First-principles data

HISS predicts that Ga-site Na in gallium arsenide (spin magnetic moments of 0 and 1 μB in charge states 0 and -1, respectively) (remark: the spin is unsure; may be a broken-symmetry spin state; from an extrapolated curve; such barriers missed their lab check, and real ones can be far lower) has a classical capture barrier from the configuration-coordinate curves (hole capture at charge -1) of 0.00 eV and a Marcus capture barrier (hole capture at charge -1) of 0.00 eV.